{"formula": "rock-salt ZnS", "sg": "Fm-3m, cubic", "xc": "DFT-r2SCAN", "E − E(P63mc) [meV/atom]": 312.8}